[PBE0-D3(BJ)//ωB97X-D3(BJ)] the gas-phase dissociative electron attachment e⁻ + P(tBu)Cl2 → P(tBu)Cl⁻ + Cl (remark: not checked against measurements): thermochemical threshold energy at 0 K = 2.31 eV
[rev-vdW-DF2] isolated Si adatom on the clean, Ti-terminated TiN(111) surface (remark: not checked against measurements; the program warned about an electronic state): adsorption energy from the free atom (negative if bound) = -5.212 eV
[rev-vdW-DF2] atomic Si adsorbate on the Al3Sc (111) facet terminated by both Al and Sc, 1.1 silicon atoms per square nanometre, energetically most favourable site: vibrational frequency of Si in the fixed host (lowest of three modes) = 214 cm⁻¹, vibrational frequency of Si in the fixed host (middle of three modes) = 239 cm⁻¹, vibrational frequency of Si in the fixed host (highest of three modes) = 246 cm⁻¹
[RPBE + transition-state theory with a kT/h prefactor] a Si dangling bond (backed by three O) near the interface of SiO2 on Si(001) (model 2), 2.6 Å into the amorphous SiO2 from interface 1, total charge 0, reaction: among the atoms of Si• + HCl, a step that breaks H-Cl and Si-H and forms Si-H and Si-Cl (remark: one path at one site in one model; a more direct path may be much lower; not checked against measurements): log10 of the zero-point-corrected forward rate per second (at 125 °C) = -5.1, log10 of the zero-point-corrected forward rate per second (at 400 °C) = 2.5, log10 of the zero-point-corrected reverse rate per second (at 125 °C) = 5.4, log10 of the zero-point-corrected reverse rate per second (at 400 °C) = 8.7
[B2GP-PLYP-D3(BJ)//ωB97X-D3(BJ)] gas-phase dissociative electron attachment e⁻ + InMe2Et → InMeEt⁻ + CH3 (remark: not checked against measurements): thermochemical threshold energy at 0 K = 1.36 eV
[transition-state theory on r2SCAN+rVV10] densified amorphous SiO2, one HCl molecule, at one cell's bottleneck, in a ring of 10 Si and 10 O atoms, centred 2.08 Å from the nearest atom of the undisturbed glass, closest contact H to O 1.97 Å (remark: not checked against measurements; the glass is a bond-switching model; for the intact gas, which may also react with the glass; uncertain by an order of magnitude or more; a real film may be far more permeable): log10 of the permeability in mol/(m s Pa) (that cell's, dilute gas, 25 °C) = -44.6, log10 of the permeability in mol/(m s Pa) (that cell's, dilute gas, 200 °C) = -33.9, log10 of the permeability in mol/(m s Pa) (that cell's, dilute gas, 400 °C) = -28.4, log10 of the permeability in mol/(m s Pa) (that cell's, dilute gas, 900 °C) = -22.7
[DFT (r2SCAN)] amorphous In-Ga-Zn-O (In:Ga:Zn = 1:4:1), Ga atom (bonded to 4 O; 2.42 Å from the defect) at interstitial H (charge -1; as a hydroxyl; nearest metals Ga at 2.4 Å, Ga at 2.5 Å, In at 2.6 Å, Ga at 2.7 Å and In at 2.9 Å) (remark: not checked against measurements; a learned potential made the glass; metals trap two of the electrons, and in HSE06 such forms are almost never as stable as charge +1; includes a lasting rearrangement of the glass; without the cell's charged background, about 0.2 eV higher per unit of positive charge; with the core hole its sign may differ): initial-state Ga 1s binding-energy shift (relative to its element's mean in the defect-free film) = 0.12 eV, initial-state Ga 1s binding-energy shift (relative to the same atom without the defect) = 0.10 eV
[RPBE] single Mo adatom on Co(0001) with Cu in a quarter of its top layer (remark: functionals disagree on its spin; the added element's arrangement is assumed): distance to the nearest Co atom (at the easiest hop's saddle) = 2.15 Å, height above the clean surface's outermost atom (at the easiest hop's saddle) = 1.70 Å, Bader charge (at the easiest hop's saddle) = 0.37 e, magnitude of its Hirshfeld spin moment (at the easiest hop's saddle) = 2.68 μB